Computed values

low-density a-InGaZnO4 (ρ = 4.75 g/cm³), O atom (of a hydroxyl; neighbours Ga at 1.97 Å (which has 4 O), In at 2.24 Å (5 O), Zn at 2.31 Å (5 O); H at 0.966 Å; 0.97 Å from the defect) at interstitial H (charge +1; as a hydroxyl; nearest metals Ga at 2.4 Å, In at 2.6 Å, Zn at 2.8 Å, Ga at 3.2 Å and Zn at 3.3 Å), broadening = 1 eV, energy calibrated to expt. ZnO peak / r2SCAN with half a core hole (remark: not checked against measurements; a learned potential made the glass) / cross section at the 1st of 4 maxima in the O K-edge NEXAFS spectrum 1.20 Mb / maximum cross-section σ_max of O K-edge absorption peak 2 of 4 0.96 Mb / oxygen K-edge X-ray absorption cross section at peak 3 of 4 1.21 Mb / oxygen K-edge X-ray absorption cross section at peak 4 of 4 0.48 Mb